First-principles data

Task: estimate the GGA-PBEsol result for rhombohedral Al4C3 (space group R-3m) (+1.6% uniaxial strain along [0001]).
Answer: bulk modulus 158 GPa
As measured, unstrained Al4C3 (R-3m) has a bulk modulus of 233 GPa.

Task: estimate the GGA-PBEsol result for CoNiSn2 (space group No. 123).
Answer: bulk modulus 137 GPa

Task: estimate the GGA-PBEsol result for SiGe (space group No. 164) (+2% (0001) biaxial strain).
Answer: bulk modulus 70 GPa

Q: What does GGA-PBEsol give for B2 PdMg?
A: The bulk modulus is 106 GPa.

Task: estimate the r²SCAN result for TiZrC2 (space group No. 141).
Answer: bulk modulus 240 GPa

Task: estimate the GGA-PBEsol result for Be (space group No. 194) (at 3 GPa).
Answer: bulk modulus 134 GPa
When Be (hcp, P63/mmc) at ambient pressure is measured, the bulk modulus is 110 GPa.

Task: estimate the GGA-PBEsol result for Li8SeS3 (space group No. 221).
Answer: bulk modulus 40 GPa

Q: What does PET-OMAD-S (machine-learned potential) give for Ga3P2Sb (space group No. 156)?
A: The bulk modulus is 66 GPa.